DFT results

When LaO₃ (001) [#63] (6.2 Å film) is calculated with HSE, the WF is 4.06 eV.
We ran DFT-LDA on Pd₃AuSb₈ (0001) [#148] (7.5 Å film) (remark: doubtful: it includes the strain energy of another functional's geometry) and found that its specific surface energy is 1.14 J/m².